stepped 4H-SiC(0001) surface with bilayer steps, H-terminated except at the reaction site, reaction H(g) + CH3* → CH4(g) (abstraction by a radical) at a surface C atom at a step's edge, co-adsorbed H on an adjacent C, slab supercell with 2.62 nm² surface area per side
functional: r²SCAN+rVV10
H-C distance at the transition state (a bond that the reaction forms): 1.52 Å
C-C distance at the transition state (a bond that the reaction breaks): 1.90 Å
lower bound on the transition state's imaginary frequency: 1227 cm-1

SiH3 adsorbed on Ir(211) precovered with 1.6 acac per nm², 1.82 nm² cell, acac: acetylacetonate
functional: optB88-vdW//rev-vdW-DF2
remark: the same calculation in rev-vdW-DF2 missed its lab check on clean surfaces; a bond is so stretched that an adsorbate may be little more than its pieces; the layer rearranges into a higher form than its reference, and a lower one may exist; an adsorbed state may be short-lived; the layer has a lower arrangement that the search missed; the search may have missed a lower arrangement of the layer
formation energy (against SiH4(g) and H2(g)): -2.04 eV

nickel, diffusion of nickel-site cobalt via nickel vacancies, path: the lowest for long-range travel
functional: RPBE
remark: a rival form or path lies close; this method missed its lab check
migration volume (positive if pressure raises the barrier): 2.0 Å³
slope of the migration barrier with tensile biaxial strain in the (111) plane (minimum over orientations): -34 meV/%
slope of the migration barrier with tensile biaxial strain in the (111) plane (maximum over orientations): -29 meV/%
slope of the migration barrier with tensile strain under uniaxial stress along [100] (minimum over orientations): -76 meV/%
slope of the migration barrier with tensile strain under uniaxial stress along [100] (maximum over orientations): 28 meV/%

ZrBr₃ adsorbate on D0₂₃-type ZrAl₃(110), Al termination
functional: rev-vdW-DF2
shortest bond from adsorbate Zr to surface Zr: 2.98 Å
shortest bond from adsorbate Zr to surface Al: 3.03 Å
shortest bond from adsorbate Br to surface Al: 2.59 Å
longest Zr-Br bond length within the adsorbate: 2.68 Å